First-principles data

When an O atom (bonded to 2 Hf at 1.96 to 2.00 Å and 1 Ti at 2.05 Å; 2.9 Å from the defect's centre; 2.0 Å into the monoclinic HfO2(010) from the electrode's outer plane) at O on N's site (in the electrode's outer plane) in a stack of TiN(001)/m-HfO2(010)/TiN(001) stack is calculated with r2SCAN ΔSCF (remark: atoms' shifts narrowly missed their lab check; one small model of the interface; the stack has a lower, rebuilt form; the shift's zero is unsure by a few tenths of an eV), the core-level O 1s binding-energy shift (relative to the mean line 3 to 5.5 Å from the metal in the monoclinic HfO2(010) without the defect) is -0.24 eV.
We ran DFT (LDA) on o-Hf0.25Zr0.75O2 (Pca2₁, polar) with 1.56% of O sites vacant and uncompensated (stress-free, one quasi-random Zr24Hf8O63 cell, single domain, axis 1 the long one and 3 along the polarization as counted from fluorite) (remark: not checked against measurements) and found that its piezoelectric constant d33 is -4.3 pm/V, its piezoelectric constant d31 is -0.5 pm/V, its piezoelectric constant d32 is -2.5 pm/V, its piezoelectric constant d15 is -1.7 pm/V, its piezoelectric constant d24 is 8.5 pm/V and its piezoelectric constant d33,f of a clamped film (along c) is -5.33 pm/V.
When tBuNH2 adsorbed on Si(100)-(2×1), with one Cl on each dimer atom (coverage 0.85 per nm², intact) is calculated with r2SCAN+rVV10 (remark: not checked against measurements; at best metastable, as a reacted form is lower in r2SCAN+rVV10), the adsorption energy (negative if bound) is -0.30 eV.
When an N atom (bonded to 3 F, and to Mo of the surface) of intact adsorbed NF3 on clean Mo(110) (coverage 0.89 per nm²) is calculated with PBEsol ΔSCF on r2SCAN+rVV10 geometries (remark: not checked against measurements; at best metastable, as a reacted form is lower), the core-level N 1s binding-energy shift (relative to N bonded to 3 F in gaseous NF3, after adding the adsorbate-free surface's work function) is -4.76 eV.